Calculated properties

dried amorphous SiO2, with strained, exposed Si and 1.4 free OH per nm², Si atom (bonded to O and 3 C) of intact adsorbed SiMe3(OMe), coverage 0.69 per nm²; r2SCAN ΔSCF on r2SCAN+rVV10 geometries (remark: its lab check passed, but had no case like this; one small patch, and a learned potential made the glass; the surface is metastable, as it has a lower form); Si 2p3/2 core-electron binding energy (CEBE) from the adsorbate-free substrate's vacuum level on a scale anchored to one measured line: 107.83 eV; XPS chemical shift of Si 2p3/2 from the substrate component: -0.98 eV; initial-state contribution to the Si 2p3/2 core-level shift relative to the substrate peak: -0.71 eV; Si 2p3/2 core-level shift from the substrate line (final-state part only): -0.27 eV
bare Si(100), with buckled dimers (p(2×2)), Mg atom (bonded to 4 C, and to 2 Si of the surface) of intact adsorbed MgCp2, coverage 0.85 per nm²; r2SCAN+rVV10 (remark: partly dissociated, with a bond stretched by over 18%); shortest Mg–C bond length: 2.42 angstrom; length of the longest magnesium–carbon bond: 2.46 angstrom; bond length between adsorbate Mg and surface Si: 2.72 angstrom; Δz above the uppermost heavy atom of the adsorbate-free surface: 1.6 angstrom
a-In–Ga–Zn–O with cation ratio In:Ga:Zn = 5:1:3, O atom (bonded to 3 In and 1 Zn; 3.63 Å from the defect) at an O vacancy (charge 0; the missing O was bonded to 2 In and 2 Zn; nearest metals Zn at 1.7 Å, Zn at 1.8 Å, In at 2.4 Å, In at 2.7 Å and Zn at 2.7 Å); HSE06 on r2SCAN geometries (remark: such values missed their lab check; a learned potential made the glass); oxygen-17 quadrupolar coupling C_Q: 1.44 MHz
polar o-phase (Pca21) HfO2 (011) film with 8 layers of metal ions and vacuum on both sides, polar axis along c, under +3% biaxial strain, 1 OH⁻ adsorbed on the positive surface and 1 H⁺ on the negative surface per 39 Å² cell; LDA on r2SCAN+rVV10 geometries (remark: not checked against measurements; rough, as the bare film leaves this phase); H2O uptake energy of the bare film, normalised to the number of charge pairs placed on its faces (negative if favourable): -1.318 eV
amorphous In-Ga-Zn oxide (In:Ga:Zn = 1:3:2), Ga atom (bonded to 4 O; 3.66 Å from the defect) at an O vacancy holding one H (charge -1; as H on metal; the missing O was bonded to 1 Ga and 3 Zn; nearest metals Ga at 1.6 Å, Zn at 1.6 Å, Ga at 2.0 Å, Ga at 3.2 Å and Ga at 3.3 Å); LAK on r2SCAN geometries (remark: such values missed their lab check; a learned potential made the glass; it may ionize in a larger cell; metals trap two of the electrons, and in HSE06 such forms are almost never as stable as charge +1); C_Q (e²qQ/h) of ⁷¹Ga: 14.0 MHz
In-Ga-O in the amorphous phase (In:Ga at. ratio 1:1), O atom (bonded to 1 In and 3 Ga at 1.90 to 2.16 Å), melt-quench model no. 3, without defects; r2SCAN with semicore states (remark: such values missed their lab check; a learned potential made the glass); oxygen-17 quadrupolar coupling C_Q: 2.05 MHz
reaction TaHF3(g) + e⁻ → TaF3⁺(g) + H(g) + 2e⁻; PBE0-D3(BJ)//ωB97X-D3(BJ) (remark: not checked against measurements); thermodynamic threshold energy at 0 K: 10.73 eV
Ga-Zn-O in the amorphous phase (Ga:Zn at. ratio 5:1), O atom (bonded to 3 Ga; 2.84 Å from the defect) at an O vacancy holding two H (charge 0; as two H on metals; the missing O was bonded to 2 Ga and 2 Zn; nearest metals Zn at 1.8 Å, Ga at 2.0 Å, Ga at 2.1 Å, Zn at 2.3 Å and Ga at 3.3 Å); HSE06 on r2SCAN geometries (remark: such values missed their lab check; a learned potential made the glass); oxygen-17 quadrupolar coupling C_Q: -5.38 MHz
P-doped 3C-SiC (F-43m) with 3.7% of the C sites substituted (1.8×10²¹ cm⁻³), periodic neutral impurities, r2SCAN lattice of the undoped host, spin-orbit coupling neglected; r²SCAN (remark: not checked against measurements); ΔE_VBM (doped minus undoped, host cores aligned): 0.004 eV; unfolded spectral weight of the valence band maximum: 96 %; atom-projected weight of P at the valence band edge E_V: 6.7 %; ΔE_C on doping (host-core aligned): -0.134 eV; spectral weight retained by the conduction band edge: 98 %; projection of the CBM state onto P: 3.7 %
H-covered Si(001)-2×1, strained by +3.0% in its plane, neutral Sb atom on Si's site, 2.51 nm² cell; RPBE//r2SCAN+rVV10 (remark: r2SCAN+rVV10 missed its lab check); segregation energy from the ninth to the top atomic layer, negative if favourable: 0.25 eV; ΔE_seg (L9 → L2), <0 favourable: -0.11 eV; segregation energy from the ninth to the third atomic layer (between the dimer rows), negative if favourable: -0.15 eV; energy change on moving the atom from the ninth to the third layer, beneath a dimer row: 0.06 eV; segregation energy to the 4th atomic layer from the 9th, between the dimer rows (negative = energetically favored): -0.12 eV; segregation energy from the ninth to the fourth atomic layer (under a dimer row), negative if favourable: 0.08 eV
the gas-phase reaction Te(iPr)2 + H2O → Te(iPr)(OH) + C3H8; r2SCAN-D4//PBE0-D3(BJ) (remark: not checked against measurements); molar enthalpy of reaction, Δ_rH_m, at 298 K: 19.8 kJ mol⁻¹
Sc single atom on defective free-standing 1H-MoSe2 monolayer with a seven-atom vacancy (1 Mo + its 6 Se neighbours); r2SCAN+rVV10 (remark: not checked against measurements; may not be converged; the empty opening is metastable; assumes that the spin changes freely; leaving the opening costs more); barrier to cross the sheet from its landing position: 0.27 eV
baddeleyite (ZrO2), Si-F pair (Si_Zr–F_O), net charge +1, at the O lattice position having 3 Zr atoms 2.05 to 2.16 Å away; r²SCAN (remark: such values missed their lab check); initial-state O 1s core-level binding energy shift relative to the pristine crystal for an atom 1.9 Å from the defect center: 0.46 eV; initial-state O 1s core-level binding energy shift relative to the pristine crystal for an atom 2.0 Å from the defect center: 0.32 eV; initial-state O 1s core-level binding energy shift relative to the pristine crystal for an atom 2.1 Å from the defect center: 0.18 eV; initial-state O 1s core-level binding energy shift relative to the pristine crystal for an atom 2.3 Å from the defect center: 0.14 eV; initial-state O 1s core-level binding energy shift relative to the pristine crystal for an atom 2.6 Å from the defect center: -0.45 eV; initial-state O 1s core-level binding energy shift relative to the pristine crystal for an atom 3.0 Å from the defect center: 0.64 eV
(100)-oriented orthorhombic HfO2 on amorphous SiO2, Si atom (bonded to 4 O at 1.58 to 1.61 Å; 5.9 Å into the amorphous SiO2 from the interface) (the lower in binding energy of 2 such) in a stack; HSE06 ΔSCF (remark: atoms' shifts narrowly missed their lab check; one small model of the interface; the frozen core made Si's shifts 12% too large in test molecules); ΔE_B(Si 2p) referenced to the average line position inside the a-SiO2 layer: -0.19 eV
SH⁻ + Si(SH)3 fragmentation channel in DEA to gaseous Si(SH)4; PBE0-D3(BJ)//ωB97X-D3(BJ) (remark: not checked against measurements); thermodynamic threshold energy at 0 K: 1.41 eV
Al in place of one Si atom 0.3 Å below the Ni/Si-terminated NiSi(111) surface, axes b < a < c; rev-vdW-DF2; height of the aluminum atom over the uppermost atoms of the pristine surface: -0.21 angstrom; displacement Δr of Al from its nominal lattice site: 0.17 angstrom; Al–Ni nearest-neighbour distance: 2.39 angstrom; Al–Si nearest-neighbour distance: 2.63 angstrom; partial charge on Al from Bader analysis: 1.38 e; maximum host-atom displacement Δr_max: 0.14 angstrom
acid dissociation C7H4NO4⁻ ⇌ C7H3NO4²⁻ + H⁺ in aqueous solution, ligand, in any protonation state: dipicolinate; r2SCAN-D4/SMD//B3LYP-D4 with 12 explicit outer waters (remark: the method's mean absolute error on like measurements is 2.0 log units; a structure keeps a stray imaginary mode); −log K_a at 25 °C: 5.0
GaN (P63mc) with Te on 2.78% of the N sites (1.2×10²¹ cm⁻³), periodic array of neutral dopants, at the undoped r2SCAN lattice, no spin-orbit coupling; LAK on r2SCAN geometries (remark: not checked against measurements); E_F relative to the CB edge (undoped host, rigid bands, equal number of added electrons): 1.299 eV; density of states at the Fermi energy for a rigid-band model of the pristine host with equal electron density: 2e+21 per eV per cm³
BN (space group F-43m), Cr on B's site, in its lowest form at each charge; HSE (remark: not checked against measurements); (1+/0) defect level above the top of the valence band: 2.80 eV; linear pressure coefficient of ε(+1/0) − E_VBM: 7 meV/GPa; d(E_C − E_T)/dp, +1/0 level: -3 meV/GPa
CF3CCHC(CF3)O on Al-terminated θ-CuAl2(001); r2SCAN+rVV10//rev-vdW-DF2 (remark: the same calculation in rev-vdW-DF2 missed its lab check; the surface itself rearranges; some starts fell apart, so it may be short-lived); formation energy referenced to gas-phase H2O, CH4, HF and H2: 7.72 eV
•N≡Ga3 center near the SiO2 interface with polar GaN surfaces, 1.0 Å into the GaN from interface 2, the N face, (000-1), of GaN against SiO2, total charge 0, reaction: N• + H2 → N-H + H; r²SCAN (remark: one path at one site in one model; the products have a lower arrangement; not checked against measurements); E_FS relative to neutral DB + H2(g): 0.18 eV
electron-induced dipolar dissociation of gaseous BCl(NH2)2 into BCl(NH2)⁺ and NH2⁻; r2SCAN-D4//ωB97X-D3(BJ) (remark: not checked against measurements); thermodynamic threshold energy at 0 K: 11.62 eV
gaseous TaEt, name: ethyltantalum; PBE0-D3(BJ)//ωB97X-D3(BJ) (remark: not checked against measurements); ionization energy without geometry relaxation: 6.57 eV; adiabatic IE with rearrangement upon ionization: 6.36 eV; vertical electron affinity: 0.57 eV; adiabatic electron affinity E_ea: 0.65 eV; vertical detachment energy (VDE) of the anion: 0.72 eV
the gas-phase reaction SnH3(SiMe3) → SnH3 + SiMe3; a collision-limit estimate on ωB97M(2)//PBE0-D3(BJ) (remark: not checked against measurements); log₁₀ of the upper-bound high-pressure-limit rate coefficient in s⁻¹ at 200 °C: -13.8; log₁₀ of the upper-bound high-pressure-limit rate coefficient in s⁻¹ at 300 °C: -8.2; log₁₀ of the upper-bound high-pressure-limit rate coefficient in s⁻¹ at 400 °C: -4.3